First-principles data

| crystal | symmetry | case | functional | remark | result |
|---|---|---|---|---|---|
| reaction H3PO4(g) → PO(OH)2(g) + OH(g) | - | parent molecule: phosphoric acid | ωB97M-V//ωB97X-D3(BJ) | not checked against measurements | BDE at 0 K 5.18 eV |
| gas-phase dissociative ionization e⁻ + SiF3(OSiMe3) → SiF2(OSiMe3)⁺ (rearranged) + F + 2 e⁻ | - | - | PBE0-D3(BJ)//ωB97X-D3(BJ) | not checked against measurements | thermodynamic threshold energy at 0 K 12.77 eV |
| organosilicate glass (SiCOH) with two methyl groups to three Si (modelled as Si27C18O45H54) | - | reaction Si-O + H2O → Si-OH + H-O of one molecule with one Si-O bond, at one 1.63 Å bond picked for a low transition state, with the attacked Si bonded to 4 O, and the leaving O to 2 Si at an angle of 126° to the bond | r²SCAN+rVV10 | the glass is a bond-switching model | ΔZPE of the pre-reaction complex (vs. free molecule + bare glass) 0.08 eV; ZPE correction to the barrier measured from the separated reactants (free gas and empty glass) 0.00 eV; zero-point energy correction to the reaction energy (relative to the free gas and the empty glass) 0.08 eV |
| CHCHCHCHCCHCHCH on Al-terminated θ-CuAl2(001) | - | - | RPBE//rev-vdW-DF2 | the same calculation in rev-vdW-DF2 missed its lab check | energy of formation from CH4(g) and H2(g) 10.89 eV |
| a-In–Ga–Zn–O with cation ratio In:Ga:Zn = 4:2:3 | - | Ga atom (bonded to 5 O at 1.84 to 2.14 Å), defect-free, quenched sample 1 | r²SCAN with semicore states | such values missed their lab check; a learned potential made the glass; the sign means little, as η is near 1 | NQCC C_Q for Ga-71 17.0 MHz |
| gaseous TeEt2 | - | name: diethyltellurium | B2GP-PLYP-D3(BJ)//ωB97X-D3(BJ) | not checked against measurements | IE_v 7.60 eV; adiabatic ionization energy 7.56 eV |
| reaction Hf(SH)3(g) + e⁻ → Hf(SH)2⁺(g) + SH(g) + 2e⁻ | - | - | ωB97M-V//ωB97X-D3(BJ) | not checked against measurements | thermodynamic threshold energy at 0 K 11.02 eV |
| layered hexagonal (held flat) Al0.67Sc0.33N with Hf on 18.8% of the cation sites and compensating vacancies on 6.25% of the cation sites | - | stress-free, one quasi-random Al20Sc16Hf9N48 cell | r2SCAN | not checked against measurements | cell parameter a 3.534 Å; c lattice parameter 4.403 Å |
| low-density amorphous structure of InGaZnO4 at 4.75 grams per cubic centimetre | - | In atom (neighbours O at 2.06, 2.11, 2.13, 2.13 and 2.15 Å; nearest metal Ga at 3.10 Å; 2.54 Å from the defect) at an O vacancy (charge +1; the missing O was bonded to 3 In and 1 Ga; nearest metals In at 2.0 Å, In at 2.3 Å, In at 2.5 Å, Ga at 2.7 Å and Zn at 3.5 Å) | r2SCAN | a learned potential made the glass; this form is never the stable one in HSE06 | integrated s spin density within the atom's PAW sphere 0.002 electrons; p spin population ρp inside the atom's PAW sphere 0.000 electrons; d spin density integrated over the atom's PAW sphere 0.001 electrons |
| V_O in amorphous In-Ga-O (In:Ga = 1:5 at. ratio) | - | - | HSE06 (relaxed in HSE06) | a learned potential made the glass; not checked against measurements | spread (σ) between samples of the long-range migration energy barrier from the most stable site, charge +2 0.24 eV |
| pristine C54 TiSi2(001) | - | F atom (bonded to Mo) of intact adsorbed MoF6, coverage 0.64 per nm² | RPBE ΔSCF on r²SCAN+rVV10 geometries | not checked against measurements; the thin slab distorts; the surface is metastable, as it has a lower form; partly dissociated, with a bond stretched by over 18%; at best metastable, as a reacted form is lower; a bond of the surface opens | F 1s core-electron binding energy shift (ΔCEBE) relative to F bound to Mo in an isolated MoF6 molecule once the adsorbate-free substrate's work function is added -5.65 eV |
| isolated Ir adatom on Ta(110) under 1.5% biaxial tensile strain | - | - | transition-state theory on r²SCAN+rVV10 | not checked against measurements | site-to-site jump frequency per path along the easiest direction at 25 °C 0.019 s⁻¹; site-to-site jump frequency per path along the easiest direction at 100 °C 11 s⁻¹; site-to-site jump frequency per path along the easiest direction at 250 °C 16000 s⁻¹; site-to-site jump frequency per path along the easiest direction at 400 °C 900000 s⁻¹ |
| indium(III) phosphide | F-43m | in shear on (001) along [110], other stresses relaxed | r2SCAN | - | strain perpendicular to the slip plane at a shear strain of 1.4% 0.0 %; strain perpendicular to the slip plane at a shear strain of 3.5% 0.1 %; strain perpendicular to the slip plane at a shear strain of 7% 0.5 %; strain perpendicular to the slip plane at a shear strain of 10.5% 1.0 %; strain perpendicular to the slip plane at a shear strain of 14% 1.7 %; strain perpendicular to the slip plane at a shear strain of 17.5% 2.6 % |
| Mo_5 on clean β-Mo2N(001) | - | lowest form found, unreacted with the surface | r²SCAN+rVV10 | this method missed its lab check; rests on an intact structure that is metastable against reacting with the surface; the slab's magnetism may be an artefact | energy required to break up into separate 3- and 2-atom clusters on the surface 1.98 eV |
| ZrOI + I⁺ dissociation channel of isolated ZrOI2⁺ | - | - | ωB97M-V//ωB97X-D3(BJ) | not checked against measurements; includes a large, rough spin-orbit shift | dissociation energy D_0 4.69 eV |
| one C atom on defective freestanding ML 1H-WS2 (single S vacancy in the top plane) | - | at the transition state for passing through | HSE06-D3(BJ) on r²SCAN+rVV10 geometries | bonds of the sheet break open | calculated Γ-point band gap (80-atom sheet supercell) 1.14 eV |
| dissociative electron ionisation of isolated As(SH)2 (products: As(SH), SH⁺, 2 e⁻) | - | - | ωB97M-V//ωB97X-D3(BJ) | not checked against measurements | thermodynamic threshold energy at 0 K 12.92 eV |
| amorphous In-Ga-Zn oxide (In:Ga:Zn = 2:2:1) | - | Ga atom (bonded to 4 O; 3.35 Å from the defect) at interstitial H (charge -1; as a hydroxyl; nearest metals Ga at 2.7 Å, Zn at 2.7 Å, In at 2.9 Å, In at 2.9 Å and In at 3.1 Å) | r2SCAN | such values missed their lab check; a learned potential made the glass; metals trap two of the electrons, and in HSE06 such forms are almost never as stable as charge +1 | NQCC C_Q for Ga-71 -13.7 MHz; EFG asymmetry parameter η 0.47 |
| YRh2Si2 | I4/mmm | (001) top surface, current along [100], single crystal with fully diffuse surfaces | r²SCAN + a Boltzmann size-effect model | not checked against measurements; its bulk resistivity comes from a calculation that missed its lab check | resistivity at 295 K for a film thickness of 5 nm 50.0 μΩ cm; resistivity at 295 K for a film thickness of 10 nm 38.3 μΩ cm; resistivity at 295 K for a film thickness of 20 nm 31.7 μΩ cm |
| a-Al2O3 with a surface OH coverage of 7.2 per nm² | - | reaction OH* + CF3COOH → O2CCF3* + H2O, 1.11 nm² cell | r²SCAN+rVV10 | one patch of a glass that a learned potential made; the slab has a lower form | final-state (FS) bond length of the new Al–O bond 1.84 Å |
| clean W(110) | - | reaction Hf(NMe2)4 → C8H23HfN4* + H* (by C-H scission; Hf(NMe2)4 = tetrakis(dimethylamido)hafnium) at a full inhibitor layer of bis(dimethylamino)dimethylsilane (bound by SiMe2(NMe2)2 → SiC4H12N* + C2H6N*; 1.3 per nm²), 1.48 nm² cell, gas at 10 Pa | transition-state theory on rev-vdW-DF2//r²SCAN+rVV10 | not checked against measurements; an unconfirmed saddle; the inhibitors move aside, over an unknown barrier; with estimated vibrations | Arrhenius Ea of the reaction from the adsorbed state at 250 °C 1.47 eV; log10 k_fwd (k_fwd in s⁻¹, adsorbed reactant) at 250 °C -5.7; log10 of the backward rate constant (s⁻¹) at 250 °C 8.0; log10 of the reactive sticking probability at 250 °C -19.7 |
| amorphous SiO2 with 4.1 Si-CH3 per nm² | - | C atom (in a molecule with no bond to the surface; bonded to 4 C) of intact adsorbed dicobalt hexacarbonyl tert-butylacetylene, coverage 0.69 per nm² | PBEsol ΔSCF on r²SCAN+rVV10 geometries | not checked against measurements; one small patch, and a learned potential made the glass | core-level C 1s binding-energy shift (relative to C bonded to 4 C in gaseous CCTBA) -1.00 eV |
| neutral K atom interacting with a neutral Ge atom in vacuum | - | lowest electronic state found, head-on collision, by centre-of-mass energy | scalar-relativistic CCSD(T) | not checked against measurements | minimum internuclear distance at a collision energy of 1000 eV 0.523 Å; minimum internuclear distance at a collision energy of 3000 eV 0.3515 Å |
| MoO2Br2···cyclo[OSiH2OSiH2OSiH2OSiH2] reactant complex leading to MoO2(OSiH2OSiH2OSiH2OSiH2Br)Br in the gas phase | - | singlet; second reactant: a molecular model of a siloxane ring of four Si; surface modeled: silica | PBE0-D3(BJ)//ωB97X-D3(BJ) | not checked against measurements | H − H(separated reactants) at 298 K -26.7 kJ mol⁻¹ |